compound; space group; system; functional; remark; result
amorphous In-Zn oxide (In:Zn = 1:5); -; "In atom (neighbours O at 2.04, 2.08, 2.12, 2.13 and 2.20 Å; nearest metal Zn at 2.86 Å), defect-free, quenched sample 2"; LAK ΔSCF on r2SCAN geometries; "not checked against measurements; a learned potential made the glass"; core-level In 3d binding-energy shift (relative to its element's mean in the defect-free film) -0.57 eV
CH3C(CH3)CHC(CH3)CH3* on Ru(10-15); -; -; rev-vdW-DF2; this method missed its lab check; formation energy (against CH4(g) and H2(g)) 3.19 eV
beta-Si3N4; P63/m; interstitial Au, charge 0, spin 1/2, about C3h symmetry, nucleus: Si with 4 N at 1.73 Å, 6.06 Å from the atom with the most spin, mean of 6 alike; DD-PBE0 on HSE06 geometries; the isotropic part lacks core polarization; "isotropic ²⁹Si hyperfine coupling a -0.97 MHz; axial ²⁹Si hyperfine coupling b (A∥ = a + 2b) -0.05 MHz"
gaseous CNMe; -; name: methyl isocyanide; r2SCAN-D4//ωB97X-D3(BJ); "not checked against measurements; the ion is at best metastable"; anion vertical detachment energy (the anion is in loosely held pieces) 3.96 eV
cubic Y2O3; Ia-3; vacancy of O next to a vacancy of O, charge +1, spin 1/2, about C2 symmetry, nucleus: Y with 4 O at 2.23 to 2.24 Å, with the most spin; r2SCAN on HSE06 geometries; "hardly checked against measurements for such a metal; the orbital term is left out, and may be large; the isotropic part lacks core polarization"; "isotropic ⁸⁹Y hyperfine coupling a 16.4 MHz; axial ⁸⁹Y hyperfine coupling b (A∥ = a + 2b) -6.38 MHz"
single Rh adatom at an Mn-substituted B-type step of Rh(111), with every second edge atom replaced by Mn; -; -; r2SCAN+rVV10; "this method missed its lab check on metal adatoms; the adatom is metastable, as it's lower once it enters or rearranges the surface; the added element's arrangement is assumed"; adsorption energy at the step's foot, from the free atom (negative if bound) -5.061 eV
gas-phase DI process e⁻ + SnH(NH2) → 2e⁻ + SnH⁺ + NH2; -; -; CCSD(T)//ωB97X-D3(BJ); not checked against measurements; thermochemical threshold energy at 0 K 10.50 eV
homogeneous gas-phase Nb((CH3)3CN)(N(CH3)2)3 + SiH4 reaction producing Nb((CH3)3CNH)(N(CH3)2)3(SiH3); -; -; transition-state theory with Eckart tunneling on ωB97M-V//ωB97X-D3(BJ); "not checked against measurements; may be far slower at low pressure"; "log10 of the reaction probability per collision (100 °C, high-pressure limit) -21.8; log10 of the reaction probability per collision (200 °C, high-pressure limit) -18.1; log10 of the reaction probability per collision (300 °C, high-pressure limit) -15.6; log10 of the reaction probability per collision (400 °C, high-pressure limit) -13.7"